When the adsorbed product of the step WF6 → WF5* + F* on bare Al(111) (coverage 0.91 per nm²) is calculated with r²SCAN on r²SCAN+rVV10 geometries (remark: the product may have lower forms), the work function after adsorption is 5.57 eV.

We ran r²SCAN on r²SCAN+rVV10 geometries on intact adsorbed acetone on clean, distorted cubic TaN(100) surface (adsorbed at a surface density of 0.65 × 10¹⁴ per cm²) (remark: the thin slab distorts; the surface is metastable, as it has a lower form) and found that its work function after adsorption is 3.49 eV.

When intact adsorbed GaCl3 on Ir(111), with a quarter layer of O in fcc hollows (2×2) (coverage 0.98 per nm²) is calculated with r²SCAN on r²SCAN+rVV10 geometries (remark: at best metastable, as a reacted form is lower), the work function after adsorption is 6.15 eV.

When reacted CF (split into C (on Si and Ti) and F (on Ti)) on clean (001) face of TiSi2 in the C54 structure (adsorbed at a surface density of 0.64 × 10¹⁴ per cm²) is calculated with r²SCAN on r²SCAN+rVV10 geometries (remark: the thin slab distorts; the surface is metastable, as it has a lower form; other products may be lower), the work function after adsorption is 4.14 eV.